Task: estimate the PBEsol at r²SCAN's lattice result for Au on Si's site next to C on Si's site in diamond cubic Si in Fd-3m (charge -1, C3v symmetry, local vibrational mode: the only one, 2-fold degenerate).
Answer: ω_harm (64-site cell, 1 k-point) 690 1/cm

Q: What does PBEsol ΔSCF on r²SCAN+rVV10 geometries give for a surface Hf atom (bonded to 6 O and H; 1.1 Å below the adsorbate-free surface's top heavy atom) beside intact adsorbed B2H6 on pristine (-111) facet of m-HfO2 (coverage 0.76 per nm²) (remark: its lab check passed, but had no case like this; its calibration, in a metal, may not carry over; at best metastable, as a reacted form is lower; less sure for a transition metal in a compound)?
A: The Hf 4f7/2 core-electron binding energy (CEBE) from the adsorbate-free substrate's vacuum level on a scale anchored to one measured line is 21.44 eV.

Q: What does HSE06 ΔSCF give for a Si atom (bonded to 1 H at 1.50 Å and 4 O at 1.68 to 1.76 Å; bonded to the added H; 3.3 Å into the amorphous SiO2 from the interface) at interstitial H (charge -1; 4.5 Å into the amorphous SiO2 from the interface) in a stack of SiO2 on Si0.5Ge0.5(001) strained to Si (remark: atoms' shifts narrowly missed their lab check; one small model of the interface; the alloy is an ordered stand-in; the frozen core made Si's shifts 12% too large in test molecules; includes this model's interface dipole)?
A: The Si 2p XPS chemical shift relative to the average binding energy inside defect-free Si0.5Ge0.5 is 1.73 eV.

Task: estimate the transition-state theory on rev-vdW-DF2//r²SCAN+rVV10 result for tricarbonyl(1,3-cyclohexadiene)ruthenium adsorbed on a full inhibitor layer of trimethoxy(propyl)silane (bound by Si(nPr)(OMe)3 + H* → SiC5H13O2* + CH4O; 2.8 per nm²), less one molecule per cell, on amorphous SiO2 with 4.1 OH per nm² (1.45 nm² cell, gas at 10 Pa) (remark: not checked against measurements; one patch of a glass that a learned potential made; the slab has a lower form; with estimated vibrations).
Answer: log10 of the equilibrium fractional coverage by the intact molecule at 250 °C, ignoring reactions -8.6

Task: estimate the r²SCAN+rVV10 on rescaled rev-vdW-DF2 geometries result for outward diffusion of H at the ferromagnetic Ni(111) surface (2.1 H atoms/nm², from its most stable site up to 2.15 Å deep to that on the surface).
Answer: effective barrier for the overall process, ZPE not included 0.07 eV

Q: What does PBE0-D3(BJ)//ωB97X-D3(BJ) give for the gas-phase dissociative ionization e⁻ + Cr(acac)2 → Cr(acac) + acac⁺ (rearranged) + 2 e⁻ (acac: acetylacetonato) (remark: not checked against measurements)?
A: The thermodynamic energy threshold E_thr at 0 K is 13.69 eV.

Q: What does rev-vdW-DF2//PBE0-D3(BJ) give for the gas-phase reaction Al(C2H5)2(CH3) → AlH(C2H5)(CH3) + C2H4 (remark: the same calculation in ωB97M-V missed its lab check on main-group barriers; the saddle lies below the separated products)?
A: The transition-state enthalpy relative to reactants at 298 K, one step is 103.6 kJ/mol.

Q: What does RPBE on rescaled rev-vdW-DF2 geometries give for C absorbed interstitially just under the (111) surface of Ir (1.7 C atoms/nm², most stable site up to 2.15 Å deep) (remark: the same calculation in rev-vdW-DF2 missed its lab check on pure metals)?
A: The C incorporation energy referenced to gaseous CH4 minus 2 H2 (negative means exothermic) is 3.15 eV and the energy with respect to surface-adsorbed C is 1.41 eV.

Task: estimate the scalar-relativistic MP2 result for the He + Mo system (two neutral atoms in free space) (lowest electronic state found, head-on collision, by centre-of-mass energy) (remark: not checked against measurements).
Answer: turning-point distance for a collision energy of 1000 eV 0.2625 Å and turning-point distance for a collision energy of 3000 eV 0.1476 Å

Q: What does rev-vdW-DF2 give for the H-adatom-decorated vanadium-on-Mo defect in unsupported monolayer MoTe2 (2H phase) (remark: the same atoms are lower as another defect; not checked against measurements)?
A: The association energy (neutral pair from neutral constituents, > 0 is attractive) is 1.08 eV.

Task: estimate the PBEsol result for AgNbO3 (defect pyrochlore) (stress-free) (remark: not checked against measurements; functionals give different forms of the defect-pyrochlore cell; the defect-pyrochlore cell's phonons weren't tested).
Answer: energy relative to perovskite 218.9 meV per formula unit

Q: What does HSE06 give for a complex of the C self-interstitial and the O interstitial in 4H-CSi (4H polytype, charge -1, spin 1/2, about Cs symmetry, nucleus: C with 1 C at 1.41 Å, 1 O at 1.42 Å and 2 Si at 1.83 to 1.84 Å, part of the defect, 1.41 Å from the atom with the most spin)?
A: The principal ¹³C hyperfine coupling constant of smallest magnitude is 9.83 MHz, the intermediate-magnitude principal value of the ¹³C hyperfine tensor is -17.2 MHz, the principal ¹³C hyperfine coupling constant of largest magnitude is -21.2 MHz and the core-polarization contribution to the ¹³C isotropic hyperfine coupling constant is -8.91 MHz.